1. Y₅Si₃H (space group No. 193): DFT-r2SCAN ρλ product 32.2 10⁻¹⁶ Ω m², resistivity × electron MFP, best axis 21.3 10⁻¹⁶ Ω m², (ρλ)_max (worst axis) 43.4 10⁻¹⁶ Ω m², degree of current spin polarization (negative when minority-spin dominated) 0.00 %
2. ZnInAsTe (space group No. 25): DFT-HSE06 computed lowest direct bandgap 1.11 eV, density 5.52 g cm⁻³, signed distance to the hull of all other phases (positive above) 44 meV atom⁻¹
3. BaAgBiSe₃ (space group No. 11): DFT-HSE06 net magnetization 0.00 μB/atom
4. SrNi3Ge2 (space group P63/mmc), (0001) surface, no spin: DFT-r2SCAN work function 2.48 eV
5. LaNbGe3 (space group P63/mmc): r²SCAN+rVV10 formation energy -0.70 eV atom⁻¹
6. Lu₂AsTe (space group No. 166): DFT-r2SCAN net magnetization 0.00 μB/atom
7. Mg₂CdS₃(110) surface (space group No. 36): r²SCAN+rVV10 ionization energy 6.74 eV
8. Nb₂VC₃ (space group No. 12): DFT-r2SCAN formation energy -0.56 eV atom⁻¹
9. Zr₄CoN₂ (space group No. 63): a learned potential, at 300 K with vibrations, on a structure that the potential relaxed and DFT didn't volume at 300 K from a machine-learned potential including vibrational effects 14.88 Å³/atom
10. InCr(BO₃)₂ (space group No. 148): DFT-r2SCAN (remark: the magnetic order is undecided) net magnetization 0.30 μB/atom
11. Ba3InRu2O9 (space group P63/mmc), (10-10) surface: DFT-r2SCAN (remark: may be polar) surface energy 1.38 J m⁻²
12. α-zinc orthovanadate, element: O, hole: whole: r²SCAN, with a whole hole first inflection point of the O K-edge with a full core hole 530.5 eV, position of the lowest-energy peak in the oxygen K-edge X-ray absorption spectrum calculated with a full 1s core hole 531.0 eV, absorption cross-section at the first O K-edge peak with a full core hole 0.815 Mb, O K-edge XANES main peak position with a full core hole 532.2 eV